1. Ga18TeSe11S6 (P31m): GW (G₀W₀@r2SCAN) calculated maximum gap around the Fermi energy 2.157 eV, calculated gap between the highest occupied and lowest unoccupied levels 2.157 eV
2. SiSTe (P-1): vdW-DF-cx calculated maximum gap around the Fermi energy 1.717 eV, calculated gap between the highest occupied and lowest unoccupied levels 1.717 eV
3. Na2CaSnBr6 (R3), neutral H interstitial, 30-atom cell: LAK calculated maximum gap around the Fermi energy 2.489 eV, calculated gap between the highest occupied and lowest unoccupied levels 1.215 eV
4. Ga3SiCN3 (Pm), neutral N-on-Ga antisite (site 1 of 3), 32-atom cell: DFT-HSE06 calculated maximum gap around the Fermi energy 1.695 eV, calculated gap between the highest occupied and lowest unoccupied levels 1.695 eV, net spin magnetic moment per cell 2 μ_B, maximum spin magnetic moment on a single atom 0.708 μ_B